Within PBEsol, Zr2PbSiO8 (I-4m2) is found to have a unit-cell parameter a of 6.770 angstrom, a c lattice constant of 6.495 angstrom, a theoretical density of 6.088 g/cm^3, an average nearest-neighbor distance of 1.880 angstrom, a shortest Si nearest-neighbour distance of 1.657 angstrom and a first-shell Si bond distance (max.) of 1.657 angstrom.